Compound	Space group	System	Functional	Remark	Result
Sn5Ge4Si7	Pm	-	PET-MAD-S 1.6 (machine-learned potential)	-	E_f 0.15 eV per atom
cubic Laves phase PuAl2	-	-	r2SCAN	not the ground state; doubtful	softest optical mode frequency at q = 0 (negative if unstable) 79.88 1/cm
tetragonal calcium vanadium oxide Ca2VO4	I4/mmm	-	PBEsol	-	N(E) within ~0.2 eV of EF 0.317 states/eV per atom; spin polarization near the Fermi level 81.43 %; shear modulus (VRH average) 86.56 GPa; polycrystalline Young's modulus (Hill) 220.4 GPa; elastic constant C11 305.1 GPa; elastic constant C12 76.07 GPa
monoclinic KAuTeSe2	C2/c	-	PBEsol+D3	doubtful: the gap is so narrow that the bands may be inverted	direction-averaged hole mass mh (harmonic mean) 0.430 m_0
hexagonal molybdenum silicide Mo2Si	P-62m	-	r2SCAN	-	N(E) within ~0.2 eV of EF 0.592 states/eV per atom
rhombohedral intermetallic Y4Au2ZnGa	R-3m	-	PBEsol	without LO-TO splitting	top zone-centre optical mode 157 1/cm
orthorhombic Cd4OS3	Pmn2_1	ε_[100] = -1.5%, uniaxial	r2SCAN	-	computed smallest direct gap 1.077 eV
tetragonal intermetallic Ta4Pt5Pd	P4/mmm	-	r2SCAN	-	E_f -0.61 eV per atom
monoclinic intermetallic Zr3VAu2	Cm	-	PBEsol	-	volume per atom 18.9 Å³ per atom
tetragonal yttrium cobalt arsenide Y2Co5As2	P4/mmm	-	r2SCAN	doubtful	softest optical mode frequency at q = 0 (negative if unstable) 74.82 1/cm
Ga5Al2Sb7	I-4m2	+2.4% uniaxial strain along [001]	r2SCAN	-	effective mass of electrons 0.04 m_0
monoclinic molybdenum phosphide MoP2	C2/m	ε_[001] = -1.2%, uniaxial	PET-OMat-S (machine-learned potential)	-	volume per atom 14.7 Å³ per atom
rhombohedral magnesium cadmium mercury telluride MgCdHg2Te4	R3m	-	PBEsol	doubtful: the gap is so narrow that the bands may be inverted	effective mass of electrons 0.02 m_0
alpha-Y2Si2O7	-	ε_[001] = -0.5%, uniaxial	HSE06	-	computed smallest direct gap 6.685 eV
rhombohedral MgGeN2	R-3m	-	SevenNet-0 (machine-learned potential)	-	K0 187 GPa
monoclinic ruthenium indium oxide RuInO4	P2_1/c	-	r2SCAN	-	lattice parameter a 5.685 Å; b-axis length 4.757 Å; cell length c 5.603 Å; mass density 6.551 g/cc; avg. NN distance rNN 1.964 Å; angle β between the conventional lattice vectors a and c 110.6 degrees
hexagonal GaNbCN	P-6m2	-	PET-MAD-S 1.6 (machine-learned potential)	-	elastic constant C11 302.5 GPa; elastic constant C12 345.9 GPa; elastic constant C13 100.2 GPa; elastic constant C33 511.2 GPa; elastic constant C44 24.33 GPa
monoclinic indium gallium chloride InGaCl6	C2	-	RS-DDH	-	computed VBM–CBM gap 6.30 eV
Mg3HfAu4	P4/mmm	-	BLYP	-	N(E) within ~0.2 eV of EF 0.496 states/eV per atom
tetragonal intermetallic WCo8	I4/mmm	-	PBEsol	without LO-TO splitting	top zone-centre optical mode 292 1/cm
monoclinic CCl3F3Ge	C2/m	-	r2SCAN+D3(BJ)	-	volume per atom 21.7 Å³ per atom
orthorhombic copper gallium aluminum selenide Cu2GaAlSe4	Aem2	(001) plane strained biaxially by +3.6%	HSE06	-	computed smallest direct gap 0.851 eV
rhombohedral palladium silicide Pd3Si4	R-3m	-	MACE-MPA-0 (machine-learned potential)	without LO-TO splitting	top zone-centre optical mode 330 1/cm
TiCu2Pt	P4/mmm	on the lattice of TiRu2Pt	r2SCAN-L	-	N(E) within ~0.2 eV of EF 1.014 states/eV per atom; Fermi velocity averaged over the Fermi surface 2.876 10⁵ m/s; spin polarization near the Fermi level 21.99 %; largest atomic spin magnetic moment 0.677 μ_B